Mn2AlSi (manganese aluminum silicide) [I4/mmm], (100) face, 5.6 Å thick film by HISS → net moment 1.76 μB per atom
Cr2CoB2 [P4/mbm], (101) surface, 7.8 Å film by HISS (remark: doubtful) → ionization potential 3.93 eV
Ru2Pt3 intermetallic [R-3m] by v2-sregTM → density of states within about 0.2 eV of the Fermi level 1.051 states/eV per atom
CoAlGe (cobalt aluminum germanide) [P4/nmm], (100) face, 11.7 Å thick film by optB86b-vdW → net moment 0.03 μB per atom
ordered In0.5Ga0.5P0.25As0.75 [Pm], neutral arsenic-on-indium antisite defect (As_{In}) (site 2 of 4), 32-atom supercell, elemental reference states by PET-OMat-S (machine-learned potential) → defect formation energy 1.40 eV
LaRhAl11 intermetallic [P-1], neutral vacancy on the aluminum sublattice (V_{Al}) (next to 12 Al, 1 La and 1 Rh), 26 atoms/cell by HSE06 → density of states within about 0.4 eV of the Fermi level 0.315 states/eV per atom
Ni2In3 intermetallic [P-3m1], scandium-for-nickel substitution (Sc_{Ni}), x_Sc = 5.56% by HISS → density of states within about 0.4 eV of the Fermi level 0.235 states/eV per atom
ScMnPt2 intermetallic [I4/mmm] by r2SCAN → energy of formation -1.03 eV per atom
Ba3Sn8Bi intermetallic [P3m1], lead-for-tin substitution (Pb_{Sn}) (next to 6 Sn), x_Pb = 12.5% by LDA → density of states within about 0.4 eV of the Fermi level 0.500 states/eV per atom
FrAuCl3 (francium gold chloride) [I4/mmm], zinc-for-gold substitution (Zn_{Au}) (4-fold site), site fraction 1/8 by HSE06 → calculated widest gap near the Fermi level 1.735 eV, calculated gap between filled and empty levels 0.000 eV, largest spin moment on one atom 0.197 μB
HfFeCoGa intermetallic [F-43m], nickel-for-cobalt substitution (Ni_{Co}), site fraction 1/8 by HSE06 → density of states within about 0.4 eV of the Fermi level 0.256 states/eV per atom
ordered Ta0.75Nb0.25S2 [R-3m] by HSE06+D3(BJ) → density of states within about 0.4 eV of the Fermi level 0.403 states/eV per atom